According to r2SCAN+rVV10, pyridine adsorbed on GaN(0001), with three F for every four top Ga atoms (coverage 0.95 per nm², intact) (remark: the slab has an unscreened polarization field; a bond of the surface opens) has a shortest bond from adsorbate N to surface Ga of 2.00 Å, a largest C-N bond length change, adsorbed minus free molecule of 0.014 Å and a largest adsorption-induced change in C-C bond length of -0.013 Å.